First-principles data

Pd₂CuAgAu₄ (P4/mmm) | r²SCAN | mean atoms-in-molecules (AIM) charge on Pd 0.01 e | mean atoms-in-molecules (AIM) charge on Cu 0.42 e | mean atoms-in-molecules (AIM) charge on Ag 0.26 e | mean atoms-in-molecules (AIM) charge on Au -0.17 e
V₅Ru₆Ga (Cmmm) | r²SCAN | mean atoms-in-molecules (AIM) charge on V 1.14 e | mean atoms-in-molecules (AIM) charge on Ru -1.01 e | mean atoms-in-molecules (AIM) charge on Ga 0.35 e